{"formula": "monoclinic Hg3Mg2PbSe3Te3", "sg": "Cm", "xc": "TASK", "effective mass of electrons [m₀]": 0.12}
{"formula": "trigonal ordered Na0.5Li0.5TaS2", "sg": "P-3m1", "xc": "SCAN", "effective mass of electrons [m₀]": 0.52}
{"formula": "rhombohedral Ca2LaO6Ta", "sg": "R-3", "xc": "DFT-PBEsol", "effective mass of electrons [m₀]": 0.76}
{"formula": "Cu2CdSnSe3S", "sg": "Cm", "xc": "DFT-HSE06", "effective mass of electrons [m₀]": 0.10}
{"formula": "Ra3BaO4", "sg": "Cmmm", "xc": "optB86b-vdW", "remark": "doubtful", "effective mass of electrons [m₀]": 0.50}
{"formula": "monoclinic AgCsRbSb", "sg": "P2_1/m", "xc": "DFT-PBEsol", "remark": "doubtful", "effective mass of electrons [m₀]": 0.42}
{"formula": "monoclinic ordered Cs1.25Rb0.75Te", "sg": "Pm", "xc": "r²SCAN+D3(BJ)", "effective mass of electrons [m₀]": 0.29}
{"formula": "monoclinic ordered IrAsTe0.5Se0.5", "sg": "P2_1", "xc": "TPSS", "effective mass of electrons [m₀]": 0.82}
{"formula": "Pb3ZnS2Se2", "sg": "R3m", "xc": "TASK", "effective mass of electrons [m₀]": 0.30}
{"formula": "Rb2ZnCl2Br2", "sg": "I4/mmm", "xc": "LDA+U", "effective mass of electrons [m₀]": 0.43}
{"formula": "rhombohedral ordered Mg0.75Zn0.25Se", "sg": "R-3m", "xc": "WC", "effective mass of electrons [m₀]": 0.26}
{"formula": "monoclinic Ba4Cl4ISb", "sg": "Cm", "xc": "DFT-HSE06", "effective mass of electrons [m₀]": 0.83}